According to HSE06, orthorhombic GeZnO2 in Cmmm has a theoretical smallest direct gap of 1.770 eV. At the PBEsol level, orthorhombic yttrium chromite in Pnma (under biaxial strain of +1.5% in the (001) plane) (remark: not the ground state) shows a net magnetic moment of 0.6 μB per atom. At the PBE level, PdAgSn8 in C222 (remark: without LO-TO splitting) shows a highest zone-center phonon frequency of 147 cm⁻¹. At the PBE level, trigonal Ag2MgSiO4 in P-3m1 shows a volume of 14 Å³ per atom. According to PET-OMat-S (machine-learned potential), rhombohedral Cd5SSe2Te2 in R3m (remark: without LO-TO splitting) has a highest zone-center phonon frequency of 236 cm⁻¹. According to LDA, BaSnZrTiO6 in F-43m (remark: doubtful) has a mean electron effective mass of 0.62 electron masses. At the PBE level, cubic Zr2SrBaO6 in Fm-3m shows a formation energy of -3.3 eV per atom. At the PET-MAD-S 1.6 (machine-learned potential) level, cubic lutetium monosulfide in F-43m shows an energy relative to the rocksalt structure of 560.0 meV/atom. At the PBE level, orthorhombic Zr2NTe in Pmm2 shows a formation energy of -0.8 eV per atom. At the r2SCAN+rVV10 level, BaPbZr2O6 in P4/mmm shows a formation energy of -3.2 eV per atom. At the PBE level, rhombohedral InScN2 in R-3m (remark: doubtful) shows a hole mass (harmonic mean over directions) of 0.426 m_e. According to PBEsol, LiAgO in C2/c (at 2.5 GPa) has a volume of 12 Å³ per atom.